DFT results

When CrRh4 (I4/m) is calculated with PBEsol, the formation energy is -0.1 eV per atom.
When tetragonal La₃Fe₂N₃P₂ (I4/mmm, #139) is calculated with LDA (remark: doubtful: it includes the strain energy of another functional's geometry), the formation energy is -1.4 eV per atom.